Computed values

Crystal; Case; Method; Mean internuclear distance r of the bonds taking part in the stretch [angstrom]
α-cristobalite SiO2(101) with a single-silanol density of 4.9 nm⁻²; band of the O-H stretch of weakly hydrogen-bonded OH bonded to Si (one mode per cell) at the reacting site before the step O-MoCl4* + H2S → O-MoCl3(SH)* + HCl (earlier: MoCl5 binds at O-H and loses Cl as HCl), 1.6 nm² surface cell; rev-vdW-DF2; 0.981